DFT results

crystal, symmetry, system, theory, remark, mean Fermi velocity [10⁵ m/s]
SnTi3, Pm-3m, +3.38% shear strain between [110] and [001], DFT-r2SCAN, doubtful, 1.894